Computed values

Within LC-ωPBE-D3(BJ)/SMD//B3LYP-D4, HF cleavage of Si-C in SiF3-CH2F(aq), a cluster model of a low-κ film as made or after plasma (3 additional explicit water molecules, 1 M etchant, associative mechanism) (remark: this method missed its lab check; the change with temperature is unreliable) is found to have a log10(k_Eyring/s⁻¹) per bond at 80 °C with 1 mol/L etchant of -7.4.

Within r²SCAN+rVV10, the etch step (*Si)3SiCl + NH3(g) → (*Si)3Si(NH2) + HCl(g) (NH3 replacing Cl) on Si(111) with a monolayer of Cl (one on each outermost Si atom) (supercell cross-section 1.15 nm²) is found to have a final-state length of the newly formed Si–N bond of 1.71 Å.